First-principles data

Compound  Space group  Theory  Remark  Result
monoclinic HfSi3O8  C2/m  HSEsol  -  calculated Eg 5.1 eV
Y2CoZn4Pb4  Pmm2  PET-OMat-S (machine-learned potential)  -  G_VRH 23.73 GPa; Hill-averaged Young's modulus 62.60 GPa
monoclinic Sn3GeO8  P2  PBEsol  -  electron effective mass m* 0.17 mₑ
orthorhombic tungsten molybdenum sulfide WMo3S8  Pmm2  GFN1-xTB (tight binding)  doubtful: it relaxed to a cell whose proportions differ from the given one's by over 8%  electron effective mass m* 0.83 mₑ